hybrid DFT (HSE06) run on hydrogen interstitial close to the amorphous Al2O3/amorphous SiO2 interface, amorphous SiO2 layer, 0.7 Å away from interface 1, bonded to 1 oxygen when the charge is +1 and to 2 aluminum when it is -1 (remark: one site in one model; its depth differs with its charge; this method missed its lab check) finished: Fermi level above the amorphous Al2O3 VBM at which charge states +1 and -1 have equal formation energy = 3.68 eV, E_C − E_t (+1/-1, a-Al2O3) = 1.76 eV, Fermi level above the amorphous SiO2 VBM at which charge states +1 and -1 have equal formation energy = 4.20 eV, E_C − E_t (+1/-1, a-SiO2) = 3.27 eV
hybrid DFT (HSE06) run on carbon interstitial (C_i) in the vicinity of the Al2O3–4H-SiC(0001) interface, Al2O3/4H-SiC interface 2 (C face, (000-1)), 5.4 Å into the 4H-SiC, bonded to 1 C and 2 Si for q = +2, to 4 Si for q = -2 (remark: one site in one model; its depth differs with its charge; this method missed its lab check) finished: Fermi level above the amorphous Al2O3 VBM at which charge states 0 and -1 have equal formation energy = 5.18 eV, E_C − E_t (0/-1, a-Al2O3) = 0.26 eV
hybrid DFT (HSE06) run on V_O near the a-HfO2/a-Al2O3 interface, z = 4.1 Å into a-HfO2 (z = 0 at interface 1), bonding neighbors: 3 Hf (remark: one site in one model; the glass itself may hold the carrier; this method missed its lab check) finished: Fermi level above the amorphous Al2O3 VBM at which charge states -1 and -2 have equal formation energy = 5.26 eV, E_C − E_t (-1/-2, a-Al2O3) = 0.18 eV
hybrid DFT (HSE06) run on missing oxygen atom near the interface of o-Hf0.5Zr0.5O2(100) on a-Al2O3, interface 1, 3.3 Å deep in orthorhombic Hf0.5Zr0.5O2, 1 bonds to Hf and 2 to Zr (remark: one site in one model; a metastable level; this method missed its lab check) finished: Fermi level above the amorphous Al2O3 VBM at which charge states -1 and -2 have equal formation energy = 4.87 eV, E_C − E_t (-1/-2, a-Al2O3) = 0.57 eV
hybrid DFT (HSE06) run on As vacancy close to the interface between Al2O3 and the As-terminated GaAs(001) surface, 6.5 Å into the GaAs from interface 1, the upper As-terminated (001) face of GaAs against Al2O3, at a site bonded to 4 Ga (remark: one site in one model; a metastable level; the defect moves or rebonds away from this site; not converged with the cell's size; this method missed its lab check) finished: Fermi level above the amorphous Al2O3 VBM at which charge states -2 and -3 have equal formation energy = 4.49 eV, E_C − E_t (-2/-3, a-Al2O3) = 0.95 eV
hybrid DFT (HSE06) run on O-vacancy defect close to the Al2O3 (amorphous)/ZnO(11-20) heterointerface, 2.4-Å depth into ZnO relative to interface 2, bonded to 4 Zn atoms (remark: one site in one model; a metastable level; not converged with the cell's size; this method missed its lab check) finished: Fermi level above the amorphous Al2O3 VBM at which charge states +1 and 0 have equal formation energy = 2.37 eV, E_C − E_t (+1/0, a-Al2O3) = 3.06 eV
hybrid DFT (HSE06) run on N_O near the a-Al2O3/a-InGaZn4O7 interface, z = 2.2 Å into a-InGaZn4O7 (z = 0 at interface 1), bonding neighbors: 4 Zn (remark: one site in one model; a metastable level; the glass itself may hold the carrier; includes a wider rearrangement of the stack; not converged with the cell's size; this method missed its lab check) finished: Fermi level above the amorphous Al2O3 VBM at which charge states +2 and +1 have equal formation energy = 1.84 eV, E_C − E_t (+2/+1, a-Al2O3) = 3.59 eV